When Mn₂Co₃Zn (space group P-3m1) is calculated with SOGGA, the near-Fermi-level density of states (DOS, window half-width ≈ 0.4 eV) is 0.990 states/eV per atom, the DOS spin polarization near E_F is 56.46 % and the maximum atom-resolved spin moment is 2.502 μB.

When Sc₆In₂N (space group Fm-3m) (ε_biax = +3% in the (111) plane) is calculated with r2SCAN, the lattice constant a is 9.161 Å, the density is 4.441 g cm⁻³, the average nearest-neighbor distance is 2.438 Å, the d_min(Sc–first shell) is 2.223 Å, the first-shell Sc bond distance (max.) is 2.223 Å and the relative change in the (111) interplanar spacing is -1.200 %.

When Ti3Ir2NiIn2Si (space group Amm2) is calculated with PBEsol, the V/N is 15 Å^3/atom.

We ran PBEsol on Cr2CdC (space group Cm) (spins parallel) (remark: doubtful) and found that its maximum atom-resolved spin moment is 0.108 μB.

When GeSiC (space group Ima2) is calculated with r2SCAN, the lattice constant a is 2.587 Å, the b-axis lattice constant is 5.325 Å, the lattice parameter c is 11.88 Å, the density is 4.575 g cm⁻³, the average nearest-neighbor distance is 1.873 Å and the d_min(Si–first shell) is 1.921 Å.

We ran MACE-MPA-0 (machine-learned potential) on Ru₃Mo₃Ni₂ (space group P4mm) and found that its minimum optical phonon frequency ω_min at the Γ point (imaginary modes negative) is 102.9 cm^-1.

When NaYIn2I6 (space group R3) is calculated with PET-OMat-S (machine-learned potential), the B_0 is 11 GPa.

We ran PBEsol on Cs₂NaScCl₆ double perovskite (ε_biax = +2% in the (001) plane) and found that its V/N is 29 Å^3/atom.

When LiBi₂NbO₆ (space group R3) (R3 atomic arrangement with 50% mixed pairs) is calculated with HSE06, the strong-absorption edge at α = 10 × 10⁴ cm⁻¹ is 4.025 eV, the R at 589 nm is 19.58 %, the 589 nm refractive index is 2.588, the extinction coefficient at 589 nm is 0.000, the 193 nm refractive index is 2.474 and the extinction coefficient at 193 nm is 1.844.

We ran r2SCAN on Hf₃Ta₄TiSi₄ (space group Amm2) (ε_biax = +1% in the (001) plane) and found that its near-Fermi-level density of states (DOS, window half-width ≈ 0.4 eV) is 0.504 states/eV per atom, its E_strain is 3.845 meV atom⁻¹ and its half-trace of the in-plane stress tensor (compression negative) is 3.584 GPa.

We ran r2SCAN on Cu₃AuS₂ (space group R32) (uniaxially strained by +4.5% along [0001]) and found that its hole effective mass (harmonic mean over directions) is 1.859 m_e, its E_strain is 4.358 meV atom⁻¹ and its uniaxial normal stress (compression negative) is 1.478 GPa.

We ran HSE06 on ordered CdS₀.₅Se₀.₅ (space group Cccm) and found that its E_form is -0.6 eV/atom.